First-principles data

| Crystal | Space group | System | Functional | Remark | Substitution energy [eV] |
|---|---|---|---|---|---|
| tetragonal TaRhAl2 | P4/mmm | Ta-site W (W_Ta), substituted fraction x = 1/8 | MS0 | doubtful: it includes the strain energy of another functional's geometry | 0.84 |
| L21 VRu2Ga | - | Ru-site Mn (Mn_Ru), substituted fraction x = 1/16 | DFT (r2SCAN) | - | 0.98 |
| cubic MgScRhZn | F-43m | Rh-site Pt (Pt_Rh), substituted fraction x = 1/8 | DFT (r2SCAN) | - | -0.98 |
| rhombohedral Ti8C5 | R-3m | Ti-site Mn (Mn_Ti) (3-fold site), substituted fraction x = 1/16 | MACE-MPA-0 (machine-learned potential) | - | 1.05 |
| trigonal Ti5Ge3 | P-31m | Ge-site Sn (Sn_Ge), substituted fraction x = 1/18 | optB88-vdW | doubtful: it includes the strain energy of another functional's geometry | 1.12 |
| monoclinic In2Ga3Al3P8 | Pm | In-site Zn (Zn_In) (site 1 of 2), substituted fraction x = 1/4 | r2SCAN+SOC | doubtful: it includes the strain energy of another functional's geometry | 0.69 |
| monoclinic ordered In0.5Ga0.5N | Pc | N-site C (C_N) (site 3 of 4), substituted fraction x = 1/16 | MACE-MPA-0 (machine-learned potential) | - | 2.21 |
| pyrite-type PdN2 | Pa-3 | As substituting for Pd, 1 in 16 | r2SCAN+D3(BJ) | doubtful | 2.02 |
| rhombohedral Mg3VRh4 | R-3m | Rh-site Au (Au_Rh) (next to 7 Mg, 6 Rh and 1 V), substituted fraction x = 1/16 | OFR2 | doubtful: it includes the strain energy of another functional's geometry | 0.12 |
| cubic HfRu3C | Pm-3m | Hf-site Sc (Sc_Hf), substituted fraction x = 1/8 | r2SCAN+SOC | - | 0.10 |
| 211 MAX phase Nb2AlC | - | Al-site Pb (Pb_Al), substituted fraction x = 1/8 | PET-OMAD-S (machine-learned potential) | - | 1.03 |
| BeO | P42/mnm | Fe substituting for Be, 1 in 16 | TPSS | doubtful: it includes the strain energy of another functional's geometry | 5.29 |